1. rock-salt SeY: r2SCAN theoretical density 5.84 g/cm^3, energy above the lowest-energy combination of other phases -27 meV atom⁻¹, cohesive energy 5.33 eV per atom, density of states at the Fermi energy 0.50 per eV per atom
2. Sc2Pd (Fd-3m): Meep, on r2SCAN wire-grid polarizer extinction ratio at 365 nm 26.4 dB, 365 nm transmittance as a wire-grid polarizer 65 %